Computed values

the reaction BHOC(CH3)(CHC(CH3)(O))* → BOC(CH3)(CHC(CH3)(O))* + H* on Mo(110)
functional: rev-vdW-DF2
remark: this method missed its lab check
forward activation barrier from the adsorbed reactant: 0.30 eV

GeF4 adsorbed on bare Cu(111), coverage 1.14 per nm², reacted: split into GeF3 (on Cu) and F (on Cu), 1 Ge-F bond opened
functional: vdW-DF2
remark: the same calculation in r2SCAN+rVV10 missed its lab check; other products may be lower
reactive chemisorption energy, gas-phase reference (negative = exothermic): -1.81 eV

pyridine adsorbed on AlN(0001), with NH2 on three in four of the top Al atoms and NH3 on the rest, molecular adsorption, coverage 1.00 nm⁻²
functional: r2SCAN+rVV10
remark: the slab has an unscreened polarization field
total Bader charge summed over the adsorbate atoms, net of nuclear charge: 0.00 e
shift in the local vacuum level above the surface upon adsorption: 0.13 eV

Cl absorbed interstitially just beneath the Al3Sc(111) surface with Al/Sc termination, 1.1 chlorine atoms per nm², in the most stable of the sites lying 2.15 to 4.3 Å under the surface
functional: RPBE on rescaled rev-vdW-DF2 geometries
remark: the same calculation in rev-vdW-DF2 missed its lab check on pure metals; a host atom moved far off its site
formation energy of absorbed chlorine from HCl(g) with ½ H2(g) as byproduct (negative means exothermic): 3.87 eV
energy difference ΔE with respect to Cl at the surface adsorption site: 5.12 eV

otherwise hydrogen-terminated Si(110) surface, band of the Ge-H stretch of GeH bonded to Si (one mode per cell) at the reacting site after the step GeH3* → GeH* + H2(g) (at two bonded surface atoms (Si-GeH3 and Si-H)), cell covering 1.3 square nanometres
functional: DFT (PBEsol)
remark: not checked against measurements; the product may have lower forms; rough, from few k-points
in-plane infrared intensity Ix + Iy per cell: 360 km/mol

amorphous In-Zn-O with In:Zn = 1:3, Zn atom (neighbours O at 1.90, 1.99 and 2.05 Å; nearest metal Zn at 2.66 Å; 2.17 Å from the defect) with the most spin in its sphere at an O vacancy (charge +1; the missing O was bonded to 1 In and 3 Zn; nearest metals Zn at 2.0 Å, Zn at 2.2 Å, In at 2.4 Å, Zn at 2.8 Å and Zn at 3.4 Å)
functional: r2SCAN meta-GGA
remark: not checked against measurements; a learned potential made the glass; it may ionize in a larger cell; the isotropic part lacks core polarization; this form is never the stable one in HSE06
contact hyperfine coupling to the Zn-67 nucleus: 293 MHz
zinc-67 principal hyperfine parameter A of smallest magnitude: 285 MHz
⁶⁷Zn hyperfine principal value (intermediate in magnitude): 285 MHz
largest-magnitude ⁶⁷Zn A-tensor principal component: 310 MHz

TiO2 (anatase), (001) film clamped to the lattice of LaNiO3, space group I41/amd, the ideal anatase cell's axes a ≤ b
functional: DFT (PBEsol)
remark: the same calculation in r2SCAN+rVV10 missed its lab check; r2SCAN+rVV10 missed a lab check of how strain shifts anatase's soft mode
frequency of the soft mode polarized along a: 209 cm⁻¹
soft-mode wavenumber along b: 209 cm⁻¹
frequency of the c-polarised soft phonon: 331 cm⁻¹
ratio of the soft-mode dielectric strength to the ionic permittivity along a: 0.88
relative contribution of the soft mode to the lattice dielectric constant along b: 0.88
ratio of the soft-mode dielectric strength to the ionic permittivity along c: 1

gas-phase reaction HfI4 + Si(OOH)(OSiH3)3 → Hf(OOSi(OSiH3)3)I3 + HI, second reactant: a molecular model of a hydroperoxide; surface modeled: silica
functional: ωB97X-D3(BJ)
new H–I bond length in the second product: 1.61 Å
Mayer bond order (MBO) of the newly formed H–I bond in the second product: 0.99